Calculated properties

Within PBE0, Ga5InP4Sb2 (Pmm2) is found to have a computed smallest direct gap of 1.624 eV. Within r2SCAN, hexagonal ScPdSn (P-62m) (+2% uniaxial strain along [0001]) is found to have a density of states within about 0.2 eV of the Fermi level of 0.336 states/eV per atom, an energy relative to the unstrained cell of 1.476 meV/atom and a uniaxial stress, positive in tension of 1.030 GPa. tetragonal YGe2 (I4_1/amd) (-2% biaxial strain in the (001) plane) was studied in BLYP, where its density of states within about 0.2 eV of the Fermi level equals 0.361 states/eV per atom. Nb3CoNi2Si3 (P3m1) was studied in MACE-MPA-0 (machine-learned potential), where its bulk modulus equals 164 GPa. tetragonal Au2InBi (P4/mmm) was studied in PET-MAD-S 1.6 (machine-learned potential), where its lowest optical phonon at the zone centre (negative if imaginary) equals 28.93 cm⁻¹. Within HSE06, trigonal InAlWO6 (P-31c) (-2.4% biaxial strain in the (11-20) plane) is found to have a computed band gap of 4.1 eV. CrSCl (Pmmn) was studied in rev-vdW-DF2, where its computed band gap equals 0.3 eV. Within mBEEF, monoclinic Pd3TaTeSe7 (Pm) is found to have a density of states within about 0.4 eV of the Fermi level of 0.364 states/eV per atom.